1. LaAl3O6 [C2/c], Sr at the La position (Sr_La), substitution level 1/4: r2SCAN+D3(BJ) calculated max. energy gap near E_F 4.305 eV, calculated energy gap between occupied and unoccupied states 0.350 eV
2. PtPd2Au(10-10) slab [R-3m], 8.0 Å slab: optB88-vdW vacuum work function 5.53 eV
3. Zr2Ge [P4/nmm], (100) surface, 9.8 Å film: r2SCAN+rVV10 density of states within about 0.2 eV of the Fermi energy 1.077 states/eV per atom
4. La6RuIr2Rh [R3], Hf at the La position (Hf_La) (site 2 of 2), substitution level 1/18: BEEF-vdW density of states within about 0.4 eV of the Fermi energy 0.613 states/eV per atom
5. Pb2Sn2SSe3 [P4mm], As substituting for Se (site 2 of 3), 1 in 12: HSE06 hybrid DFT calculated energy gap between occupied and unoccupied states 0.000 eV
6. VNi2Ga [Fm-3m]: DFT-LDA density of states within about 0.2 eV of the Fermi energy 0.928 states/eV per atom, avg. Fermi velocity v_F 2.252 10⁵ m/s
7. GaBP2(11-20) slab [P3m1], 5.2 Å slab: MS0 ionization energy 5.46 eV
8. CdZnGeSe4 [I-4], Ga at the Zn position (Ga_Zn), substitution level 1/5: mBJ calculated max. energy gap near E_F 1.572 eV, calculated energy gap between occupied and unoccupied states 0.000 eV
9. germanium(II) iodide [R-3m]: HSE06 hybrid DFT average electron effective mass 0.30 m0
10. V2CoOs [P4/mmm]: GGA-PBEsol calculated band-gap energy 0.00 eV
11. Rb2CaSn2Se4 [C2/m]: mBEEF calculated direct gap E_g,dir 1.083 eV
12. Pt4Ag [C2/m]: PET-OMAD-S (machine-learned potential) mean atomic volume 15.3 Å^3/atom
13. Bi4Sb2Se3Te6 [P3m1], neutral Bi vacancy (V_Bi) (site 2 of 4), 45-site supercell: r2SCAN+D3(BJ) average displacement of first-nearest-neighbor atoms away from the defect site -0.089 Å, displacement d_max of the most displaced host atom 0.208 Å
14. Ag4CdGe2S7 [Cc]: AM05 calculated max. energy gap near E_F 0.766 eV, calculated energy gap between occupied and unoccupied states 0.766 eV
15. V2CSi [P63/mmc], neutral C on the Si site (C_Si), 32-site supercell: r2SCAN meta-GGA density of states within about 0.4 eV of the Fermi energy 0.545 states/eV per atom
16. Sc4SnBiN2 [P-6m2]: r2SCAN+D3(BJ) mean atomic volume 17.0 Å^3/atom
17. ordered In0.125Al0.875As0.875Sb0.125 [Cm], neutral As vacancy (V_As) (site 3 of 7), 48-site supercell: HSE06 hybrid DFT calculated max. energy gap near E_F 0.798 eV, calculated energy gap between occupied and unoccupied states 0.000 eV
18. Mg3ZrAu2(110) slab [Pmc21], 8.1 Å slab: GGA-PBEsol average nearest-neighbor distance 2.751 Å, z_max − z_min of the slab's atomic positions 7.819 Å, shortest interatomic distance 2.551 Å
19. In3P2As [Pmm2], Sb at the As position (Sb_As), substitution level 1/4: GGA-PBEsol ΔE_sub 0.48 eV
20. ordered MgSi0.5Ge0.5O3 [C2/m]: vdW-DF-cx calculated band-gap energy 3.96 eV
21. Au2Ag8InSn [P-1]: BLYP (remark: doubtful: it includes the strain energy of another functional's geometry) ΔE_f 0.11 eV/atom
22. CdHg2STe2 [C2], neutral Te vacancy (V_Te), 24-site supercell, all Δμ = 0 relative to the elemental phases: GGA-PBEsol formation energy 1.18 eV
23. FrAgSnF6 [P312]: HSE06 hybrid DFT calculated band-gap energy 4.72 eV
24. ordered Hg0.25Zn0.75S0.25Te0.75(11-20) slab [P3m1], 8.5 Å slab: r2SCAN meta-GGA calculated direct gap E_g,dir 1.780 eV